α-cristobalite SiO2(101) with 4.9 single silanols per nm², reaction O-VCl3* + H2O → O-VCl2(OH)* + HCl (co-reactant's ligand exchange; following O-H* + VCl4 → O-VCl3* + HCl; the grafted V is bonded to one O and one OH of the surface), 1.63 nm² cell
functional: HSE06-D3(BJ)//r2SCAN+rVV10 with a CCSD(T) cluster correction
remark: r2SCAN+rVV10 missed its lab check on barriers
forward reaction barrier from the adsorbed state: 0.88 eV
E$_{TS}$ relative to separated reactants: -0.13 eV
activation energy of the reverse reaction starting from the adsorbed products: 0.18 eV
maximum uphill energy along the full pathway through desorption, from any state to any later one: 1.13 eV

Ge(100)-(2×1), with one H on each dimer atom, reaction Ge-H* + ZrCp(NMe2)3 → Ge-NMe2* + ZrH(C5H5)(NMe2)2 (ligand's swap with surface hydrogen), 1.28 nm² cell
functional: r2SCAN+rVV10
remark: not checked against measurements; a lower path may exist
forward reaction barrier from the adsorbed state: 0.96 eV
E$_{TS}$ relative to separated reactants: 0.29 eV
activation energy of the reverse reaction starting from the adsorbed products: 0.11 eV
maximum uphill energy along the full pathway through desorption, from any state to any later one: 1.40 eV

Si(100)-(2×1), with one H on each dimer atom, etch step (*Si)2(*SiH)SnH + H2O2(g) → (*Si)(*SiH)SnH(OH) + *Si(OH) (H2O2 breaking the Sn-Si back bond; Sn in place of the reacting Si atom), 1.18 nm² cell
functional: rev-vdW-DF2//r2SCAN+rVV10
remark: r2SCAN+rVV10 missed its lab check on barriers; a lower path may exist; its electronic state is in doubt; the saddle may be that of another motion
ΔE‡ relative to the adsorbed reactants: 0.80 eV
TS energy relative to isolated reactants: 0.51 eV
E$_{a}$ (reverse): 4.21 eV
overall activation barrier ΔE‡ (largest uphill difference between any state and a subsequent one): 0.80 eV

fluorinated wurtzite ZnO(10$\bar{1}$0) with 11.9 F/nm², ligand transfer F* + HfCl4 → Cl* + HfFCl3, which hands Cl to a top Zn atom (originally bonded to 4 F and 1 O), 1.34 nm² cell
functional: r2SCAN+rVV10
remark: this method missed its lab check on barriers; a higher saddle may lie on the way; the saddle may be that of another motion; the surface is metastable, as it has a lower form
intrinsic barrier from the adsorbed state: 0.43 eV
transition state energy with respect to the separated reactants: -1.64 eV
E$_{a}$,rev (from the adsorbed products): 0.69 eV